Calculated properties

[DFT-HSE06] SrPbCu₂As₂ (P-3m1), in the unit cell of SrCaCu₂As₂: computed energy gap = 0.00 eV
[vdW-DF2] Hf₆FeGa₂ (P-62m), at 8 GPa: computed energy gap = 0.00 eV
[PET-MAD-S 1.6 (machine-learned potential)] Co₄AsP₃Te₄ (Cm): polycrystalline shear modulus in the Voigt-Reuss-Hill approximation = 79.87 GPa, polycrystalline Young's modulus (Hill) = 195.8 GPa, Poisson's ratio (Voigt–Reuss–Hill average) = 0.226, longitudinal sound speed in the polycrystalline material = 5.573 km s⁻¹, speed of sound (shear waves, polycrystal) = 3.317 km s⁻¹, θD from elastic constants = 421.7 K
[DFT-HSE06] K₂HfClBr₅ (I4mm), in the unit cell of Rb₂HfClBr₅: computed energy gap = 4.41 eV
[DFT-r2SCAN] CdCu₂I₄ (I-42m): elastic stiffness c13 = 16.33 GPa, elastic stiffness c33 = 26.80 GPa, elastic stiffness c44 = 12.34 GPa, Poisson's ratio (Voigt–Reuss–Hill average) = 0.300, longitudinal sound speed in the polycrystalline material = 2.536 km s⁻¹, speed of sound (shear waves, polycrystal) = 1.355 km s⁻¹
[DFT-r2SCAN] Nb4Sn3 (I4/mmm): atomic volume = 19.6 A^3/atom
[optB88-vdW] Pd₄Ge (P4/nbm), in the unit cell of Au₄Ge (remark: doubtful): electronic DOS in a window of about ±0.2 eV centered on the Fermi energy = 0.478 states/eV per atom
[DFT-r2SCAN] Au3PdSn3 (R-3): E_form = -0.12 eV per atom